| crystal | symmetry | system | theory | remark | result |
|---|---|---|---|---|---|
| ZnCdTa2O7 | Imma | - | PBE | - | harmonic average of the effective mass of holes over crystal directions 1.351 m0 |
| Hf₃ZrS₆Se₂ | Pm, #6 | +4.5% equibiaxial strain in (001), other strain components zero | PBE+D3(BJ) | - | harmonic average of the effective mass of holes over crystal directions 0.736 m0; E_strained − E_unstrained 40.95 meV atom⁻¹; average in-plane stress (tensile positive) 6.099 GPa |
| WAs₂O₇ | P2₁/c, #14 | +2.4% equibiaxial strain in (010), other strain components zero | PBE | doubtful | harmonic average of the effective mass of holes over crystal directions 2.422 m0 |
| InGa₄P₅ | I-4m2, #119 | - | PBEsol | - | harmonic average of the effective mass of holes over crystal directions 0.202 m0 |
| Pb₂HfSnO₆ | Pmm2, #25 | - | PBE | doubtful | harmonic average of the effective mass of holes over crystal directions 1.709 m0 |
| Sr₂HfGeO₆ | Fm-3m, #225 | - | revPBE | - | harmonic average of the effective mass of holes over crystal directions 1.204 m0 |
| Cu₂InGaO₄ | P-6m2, #187 | - | r²SCAN+D4 | doubtful | harmonic average of the effective mass of holes over crystal directions 3.159 m0 |
| SrIn₂Se₄ | Cccm, #66 | - | rSCAN | - | harmonic average of the effective mass of holes over crystal directions 0.703 m0 |